Computed values

compound  symmetry  method  result
AgGa3Al  P63mc  r2SCAN  optical dielectric constant (real part, 633 nm) -54; imaginary part of the dielectric function at 633 nm 25
Au6Zn  P4/mmm  r2SCAN  bare intraband plasma frequency ħω_p 6.46 eV; minimum principal-axis bare plasma energy ħω_p,min 6.19 eV; Q_LSP (−ε′/ε″) at 633 nm 1.9; αs (opaque sample) 24 %; daylight transmission at 10 nm thickness 42 %; width of the photon-energy range with hyperbolic dispersion 0.00 eV
Zr3Si  I4/mmm  r2SCAN  resistivity × MFP, worst axis 16.3 ×10⁻¹⁶ Ω m²
NaTlBeF4  P21/m  r²SCAN+rVV10  effective hole mass parallel to b 0.99 mₑ; mh* (13° from c) 4.3 mₑ; valence-band hole effective mass at an angle of 13° to the reciprocal axis a* 4.7 mₑ
NiCr5S8  P-1  r2SCAN  C24 -9.4 GPa; C25 -4.9 GPa; C26 1.4 GPa; C34 3.3 GPa; C35 -11.0 GPa; C36 -0.4 GPa
Mn4CrF10  R-3m  r²SCAN+U  pressure coefficient of the band gap dE_g/dP 0.7 meV/GPa; computed V(dE_g/dV) -0.08 eV; computed direct band gap deformation potential ∂Eg,dir/∂ln V -0.13 eV; normalized volume derivative of the magnetic moment, (V/M)(dM/dV) 0.05; incompressibility K 110 GPa
CsAg2BrCl2  P21/m  r²SCAN+rVV10  dNN(Ag–Cl) 2.53 Å; dNN(Ag–Br) 2.73 Å; dNN(Cs–Cl) 3.51 Å
BaAu6Zn12  R-3m  r2SCAN  Zn–Zn nearest-neighbor distance 2.55 Å; dNN(Au–Zn) 2.60 Å; dNN(Ba–Zn) 3.38 Å